magnesium mercury telluride (MgHgTe₂) [C2/c, monoclinic] by DFT-r2SCAN → heat of formation -0.56 eV/atom